{"compound": "Au3CsGa2", "space_group": "Pnma", "method": "r2SCAN", "total magnetic moment per atom [Bohr magnetons per atom]": 0.00}
{"compound": "NiPdTe", "space_group": "P4/nmm", "method": "r2SCAN", "total magnetic moment per atom [Bohr magnetons per atom]": 0.00}
{"compound": "CuGa3Sc2", "space_group": "Pmm2", "method": "r2SCAN", "total magnetic moment per atom [Bohr magnetons per atom]": 0.00}
{"compound": "BaNbO6PrSr", "space_group": "P-1", "method": "HSEsol", "remark": "4f moments left out", "total magnetic moment per atom [Bohr magnetons per atom]": 0.00}
{"compound": "AsBiIn2", "space_group": "I-42d", "method": "r2SCAN", "total magnetic moment per atom [Bohr magnetons per atom]": 0.00}
{"compound": "Ba2HPt10", "space_group": "Cmm2", "method": "r2SCAN", "total magnetic moment per atom [Bohr magnetons per atom]": 0.00}
{"compound": "Sr8CrHf7N16", "space_group": "C2/m", "method": "r2SCANh", "remark": "the magnetic order is undecided", "total magnetic moment per atom [Bohr magnetons per atom]": 0.07}
{"compound": "Al9CaMn3", "space_group": "C2/m", "method": "r2SCAN", "total magnetic moment per atom [Bohr magnetons per atom]": 0.00}
{"compound": "Cr8O48RhSc7Te8", "space_group": "P-1", "method": "r2SCAN+U", "total magnetic moment per atom [Bohr magnetons per atom]": 0.00}
{"compound": "CdCu2S2SiTe2", "space_group": "C2", "method": "HSE06", "total magnetic moment per atom [Bohr magnetons per atom]": 0.00}
{"compound": "Y36VW5O72", "space_group": "P-1", "method": "r2SCAN", "remark": "the magnetic order is undecided", "total magnetic moment per atom [Bohr magnetons per atom]": 0.01}
{"compound": "Ba7MgO48Ru16", "space_group": "P31m", "method": "r2SCAN", "total magnetic moment per atom [Bohr magnetons per atom]": 0.00}